First-principles data

BiSc₂La₂Sb [No. 107] was studied in DFT-r2SCAN, where its heat of formation equals -0.92 eV/atom.
Within SOGGA11, a neutral titanium-on-molybdenum antisite (TiMo) (site 2 of 3) in Mo₃TiHf₂N₆ [No. 1] (supercell size: 36 atoms) is found to have a density of states within about 0.4 eV of the Fermi energy of 0.327 states/eV per atom.
The (10-10) surface of Cs2PtF6 [P-3m1] (10.7 Å film) was studied in PET-MAD-S 1.6 (machine-learned potential), where its surface energy equals 0.23 J/m².
Experiment gives GeS2 (phase not stated) a band gap of 3.4 eV. GeS₂ (germanium disulfide) [No. 137] was studied in HSE06+D3(BJ), where its computed largest energy gap near the Fermi level equals 2.357 eV and its computed gap between the highest occupied and lowest unoccupied levels equals 2.357 eV.
A neutral vacant cadmium site (VCd) (site 2 of 2) in Zn₄Cd₂MgO₇ [No. 8] (supercell size: 42 atoms) was studied in DFT-r2SCAN, where its average outward displacement of the defect's nearest neighbors equals 0.096 Å and its maximum displacement of a host atom from its unrelaxed position equals 0.220 Å.
Within optB88-vdW, the CuMg₂As₂O₈ (001) surface [No. 2] (slab thickness = 18.6 Å) is found to have an electron affinity (EA) of 6.41 eV.
CoAsO₄ [No. 12] was studied in DFT-r2SCAN, where its electron effective mass equals 1.10 m_e.
Within DFT-r2SCAN, a silicon-on-germanium substitution (SiGe) in K₃H₂GeNO₃ [No. 2] (1/4 substitution) is found to have a computed largest energy gap near the Fermi level of 3.888 eV and a computed gap between the highest occupied and lowest unoccupied levels of 3.888 eV.
A vanadium-on-titanium substitution in Mo₃TiSi₂C₆ [No. 156] (1/4 substitution) was studied in v2-sregTM, where its density of states within about 0.4 eV of the Fermi energy equals 0.449 states/eV per atom.
A tantalum-on-gallium substitution (TaGa) in hexagonal GaYO₃ [No. 185] (1/6 substitution) was studied in DFT-PBEsol, where its substitutional energy equals -0.65 eV.
ZrCo₂Si₂ [No. 139] was studied in DFT (LDA), where its density of states within about 0.4 eV of the Fermi energy equals 0.594 states/eV per atom.
A tin-on-gallium substitution (SnGa) in GaZr₄C₂P [No. 187] (1/4 substitution) was studied in DFT-r2SCAN, where its cell parameter a equals 3.409 Å, its cell length c equals 13.20 Å, its average nearest-neighbor distance at the 6-coordinate dopant site equals 3.033 Å and its atomic volume change ΔΩ/Ω0 equals 1.046 %.
rock-salt InN [Fm-3m] was studied in DFT-PBEsol, where its computed gap between the highest occupied and lowest unoccupied levels equals 0.000 eV.
A neutral rhodium-on-niobium antisite (RhNb) in PtRh₂Nb [No. 123] (supercell size: 32 atoms) was studied in DFT-r2SCAN, where its average outward displacement of the defect's nearest neighbors equals 0.009 Å and its maximum displacement of a host atom from its unrelaxed position equals 0.020 Å.
the GaScY (100) surface [No. 129] (slab thickness = 12.7 Å) was studied in DFT-r2SCAN, where its computed band gap Eg equals 0.00 eV.
the GaInAsSb (010) surface [No. 8] (slab thickness = 6.5 Å) was studied in sX-LDA, where its valence band maximum below the vacuum level equals 5.26 eV.
Within DFT-HSE06, the Cu₂Ti (101̄0) surface [No. 191] (slab thickness = 7.3 Å) is found to have a WF of 4.77 eV.
Ag₄PdMg₅ [No. 123] was studied in r2SCAN+SOC (remark: doubtful: it includes the strain energy of another functional's geometry), where its heat of formation equals -0.31 eV/atom.
Within BEEF-vdW, InAu2Bi [Pmma] is found to have a volume per atom of 26.3 A^3/atom.
GaCuZr₄ [No. 124] was studied in DFT-HSE06 (remark: doubtful: it includes the strain energy of another functional's geometry), where its heat of formation equals -0.26 eV/atom.
Neutral interstitial sulfur (Sᵢ) in ordered CdS₀.₆Se₀.₄ [No. 5] (30-atom cell, μi = μi(pure element)) was studied in DFT-PBEsol, where its energy of formation equals 1.43 eV.
Within r2SCAN+SOC, Cd substituting for Al in AuAl [Cmcm] (1 in 12) is found to have a density of states within about 0.4 eV of the Fermi energy of 0.252 states/eV per atom.
A rhenium-on-molybdenum substitution (ReMo) in Cr₄MoNb [No. 216] (1/4 substitution) was studied in DFT-PBEsol, where its density of states within about 0.4 eV of the Fermi energy equals 1.298 states/eV per atom.
Within DFT-HSE06, Mo₅Ti₃ [No. 229] (remark: doubtful: it includes the strain energy of another functional's geometry) is found to have a heat of formation of 0.00 eV/atom.